delafossite CuRhO2, temperature: 600, bands: hse06, carriers: holes, doping: 19 | AMSET without the carriers' screening of phonons (r²SCAN's bands fitted to HSE06's, with spin-orbit coupling) | hole mobility at 600 K (AMSET): 12 cm2/V·s | hole mobility μh at 600 K along the second-highest-mobility axis (AMSET): 16 cm2/V·s | fraction of hole scattering due to polar phonons in the pure crystal at 600 K: 56 % | hole POP scattering rate at 600 K (undoped crystal): 34.5 per ps | AMSET-calculated mobility at 600 K for a hole concentration of 10¹⁹ cm⁻³: 8 cm2/V·s | σ (p = 10¹⁹ cm⁻³, 600 K, AMSET): 12 S/cm
AgAuGaAlTe4 [I-4, no. 82], temperature: 600, bands: hse06, carriers: holes, doping: 19 | AMSET without the carriers' screening of phonons (r²SCAN's bands fitted to HSE06's, with spin-orbit coupling) | hole mobility at 600 K (AMSET): 41 cm2/V·s | hole mobility μh at 600 K along the second-highest-mobility axis (AMSET): 37 cm2/V·s | fraction of hole scattering due to polar phonons in the pure crystal at 600 K: 95 % | hole POP scattering rate at 600 K (undoped crystal): 80.6 per ps | AMSET-calculated mobility at 600 K for a hole concentration of 10¹⁹ cm⁻³: 33 cm2/V·s | σ (p = 10¹⁹ cm⁻³, 600 K, AMSET): 54 S/cm